CdZnSe2O6 (P2_1/c) by SevenNet-0 (machine-learned potential) -> mean atomic volume 13.2 Å3/atom